First-principles data

Crystal, Symmetry, Case, Functional, Result
LaYMn2Rh2P4, C222, -, r2SCAN, cell volume per atom 15.8 Å³ per atom
In2Ga2S3Se, #160, "(0001) biaxial strain, ε∥ = +2%, ε⊥ = 0", rVV10, strain energy 6.228 meV/atom; average in-plane stress (tensile positive) 1.850 GPa